| formula | case | method | remark | log10(equilibrium coverage) of the molecularly adsorbed species at 400 °C, as a fraction of sites and with reactions neglected |
|---|---|---|---|---|
| amorphous Al2O3 with 7.2 OH/nm² | MoO2Cl2 adsorbed on a full inhibitor layer of butylphosphonic acid (bound by BuPO3H2 + OH* → PC4H10O3* + H2O; 5.4 per nm²), less one molecule per cell,, 1.11 nm² surface unit cell, gas-phase pressure of 10 Pa | transition-state theory on ωB97M-V//r2SCAN+rVV10 | not checked against measurements; one patch of a glass that a learned potential made; the reference layer relaxed to a lower form; the slab has a lower form; with estimated vibrations | -4.7 |